Al0.125Ga0.875N/In0.25Ga0.75N on In0.125Ga0.875N(0001) by HSE06 with spin–orbit coupling (remark: this method failed a lab check: barrier for holes) → VBM of Al$_{0.125}$Ga$_{0.875}$N relative to In$_{0.25}$Ga$_{0.75}$N -0.239 eV
β-Ga$_{2}$O$_{3}$–β-(Al$_{0.75}$In$_{0.25}$)$_{2}$O$_{3}$ heterointerface, coherently strained to (010)-oriented β-Al$_{0.5}$In$_{0.5}$GaO$_{3}$ by a dielectric-dependent hybrid with spin–orbit coupling (remark: this method failed a lab check: barrier for holes) → VBM of β-Ga2O3 relative to β-(Al0.75In0.25)2O3 0.278 eV
β-Al$_{0.25}$In$_{0.25}$Ga$_{1.5}$O$_{3}$–β-Al$_{1.25}$In$_{0.25}$Ga$_{0.5}$O$_{3}$ heterointerface, coherently strained to ($\bar{2}$01)-oriented β-Al$_{0.25}$In$_{0.25}$Ga$_{1.5}$O$_{3}$ by a dielectric-dependent hybrid with spin–orbit coupling (remark: this method failed a lab check: barrier for holes) → VBM of β-Al$_{0.25}$In$_{0.25}$Ga$_{1.5}$O$_{3}$ relative to β-Al$_{1.25}$In$_{0.25}$Ga$_{0.5}$O$_{3}$ 0.264 eV
calcium stannate–PbZr$_{0.25}$Sn$_{0.75}$O$_{3}$ heterointerface, coherently strained to (001)-oriented NdScO$_{3}$ by a dielectric-dependent hybrid with spin–orbit coupling → VBM of CaSnO$_{3}$ relative to PbZr$_{0.25}$Sn$_{0.75}$O$_{3}$ -1.22 eV, theoretical E$_{g}$(CaSnO$_{3}$) 4.69 eV, theoretical E$_{g}$(PbZr$_{0.25}$Sn$_{0.75}$O$_{3}$) 3.37 eV
lead titanate–K$_{0.5}$Na$_{0.5}$Ta$_{0.5}$Sb$_{0.5}$O$_{3}$ heterointerface, coherently strained to (001)-oriented Ba$_{0.5}$Pb$_{0.5}$TiO$_{3}$ by a dielectric-dependent hybrid with spin–orbit coupling → VBM of PbTiO$_{3}$ relative to K$_{0.5}$Na$_{0.5}$Ta$_{0.5}$Sb$_{0.5}$O$_{3}$ 1.58 eV, theoretical E$_{g}$(PbTiO$_{3}$) 2.42 eV, theoretical E$_{g}$(K$_{0.5}$Na$_{0.5}$Ta$_{0.5}$Sb$_{0.5}$O$_{3}$) 5.32 eV
AlGaN (25% Al)–InGaN (12.5% In) heterointerface, coherently strained to (0001)-oriented GaN by HSE06 with spin–orbit coupling (remark: this method failed a lab check: barrier for holes) → VBM of Al$_{0.25}$Ga$_{0.75}$N relative to In$_{0.125}$Ga$_{0.875}$N -0.317 eV
Ge/In0.0625Ga0.9375P0.3125Sb0.6875 on In0.75Al0.25P(110) by HSE06 with spin–orbit coupling → VBM of Ge relative to In$_{0.0625}$Ga$_{0.9375}$P$_{0.3125}$Sb$_{0.6875}$ 0.0548 eV, theoretical E$_{g}$(Ge) 0.250 eV, theoretical E$_{g}$(In$_{0.0625}$Ga$_{0.9375}$P$_{0.3125}$Sb$_{0.6875}$) 0.771 eV
CaSnO3/PbTiO3 on Y0.5Bi0.5ScO3(001) by a dielectric-dependent hybrid with spin–orbit coupling → VBM of CaSnO$_{3}$ relative to PbTiO$_{3}$ -1.88 eV, theoretical E$_{g}$(CaSnO$_{3}$) 4.85 eV, theoretical E$_{g}$(PbTiO$_{3}$) 2.38 eV
InAsP (68.75% P)–zinc telluride heterointerface, coherently strained to (110)-oriented InAs by HSE06 with spin–orbit coupling → VBM of InAs$_{0.3125}$P$_{0.6875}$ relative to ZnTe -0.0799 eV, theoretical E$_{g}$(InAs$_{0.3125}$P$_{0.6875}$) 0.671 eV, theoretical E$_{g}$(ZnTe) 1.99 eV
In0.3125Ga0.6875As0.3125Sb0.6875/In0.125Al0.875As0.1875Sb0.8125 on GaSb(001) by HSE06 with spin–orbit coupling → VBM of In$_{0.3125}$Ga$_{0.6875}$As$_{0.3125}$Sb$_{0.6875}$ relative to In$_{0.125}$Al$_{0.875}$As$_{0.1875}$Sb$_{0.8125}$ 0.366 eV, theoretical E$_{g}$(In$_{0.125}$Al$_{0.875}$As$_{0.1875}$Sb$_{0.8125}$) 1.49 eV
NaSbO3/PbHf0.25Ge0.75O3 on LSAT(001) by a dielectric-dependent hybrid with spin–orbit coupling → VBM of NaSbO$_{3}$ relative to PbHf$_{0.25}$Ge$_{0.75}$O$_{3}$ -1.70 eV, theoretical E$_{g}$(NaSbO$_{3}$) 3.63 eV, theoretical E$_{g}$(PbHf$_{0.25}$Ge$_{0.75}$O$_{3}$) 3.13 eV
SrZr$_{0.25}$Ti$_{0.75}$O$_{3}$–calcium stannate heterointerface, coherently strained to (001)-oriented NdGaO$_{3}$ by a dielectric-dependent hybrid with spin–orbit coupling → VBM of SrZr$_{0.25}$Ti$_{0.75}$O$_{3}$ relative to CaSnO$_{3}$ 0.823 eV, theoretical E$_{g}$(SrZr$_{0.25}$Ti$_{0.75}$O$_{3}$) 3.82 eV, theoretical E$_{g}$(CaSnO$_{3}$) 5.32 eV